Computed values

| Crystal | Space group | System | Method | Mean surface energy [J/m²] | Mean tensile surface stress averaged over directions [N/m] |
|---|---|---|---|---|---|
| SrAgGa6 | P4/mmm | (001) surface, ending in Sr over Ga and, on the other side, ending in Ga over 2 Ga | r2SCAN | 0.97 | 0.5 |